First-principles data

Ag5SbSe4 [Immm, No. 71] / r2SCAN / ratio of bulk to shear moduli (K/G): 4.23 / longitudinal wave velocity: 3.36 km s⁻¹ / speed of sound (transverse waves): 1.42 km s⁻¹ / average sound velocity: 1.61 km s⁻¹ / Debye temperature (ΘD): 167 K / minimal lattice thermal conductivity (k_min): 0.42 W/m·K
Sb2SeS2 [R-3m, No. 166] / r²SCAN+rVV10 / ratio of bulk to shear moduli (K/G): 1.67 / longitudinal wave velocity: 3.57 km s⁻¹ / speed of sound (transverse waves): 2.06 km s⁻¹ / average sound velocity: 2.29 km s⁻¹ / Debye temperature (ΘD): 232 K / minimal lattice thermal conductivity (k_min): 0.50 W/m·K
Cr2Rh2N [R-3m, No. 166] / r2SCAN (remark: metallic, and in good metals electrons carry most of the heat) / ratio of bulk to shear moduli (K/G): 1.60 / longitudinal wave velocity: 6.46 km s⁻¹ / speed of sound (transverse waves): 3.77 km s⁻¹ / average sound velocity: 4.18 km s⁻¹ / Debye temperature (ΘD): 551 K / minimal lattice thermal conductivity (k_min): 1.5 W/m·K
Nb2Ni3Ga [P6_3/mmc, No. 194] / r2SCAN (remark: metallic, and in good metals electrons carry most of the heat) / ratio of bulk to shear moduli (K/G): 2.14 / longitudinal wave velocity: 6.04 km s⁻¹ / speed of sound (transverse waves): 3.24 km s⁻¹ / average sound velocity: 3.62 km s⁻¹ / Debye temperature (ΘD): 454 K / minimal lattice thermal conductivity (k_min): 1.2 W/m·K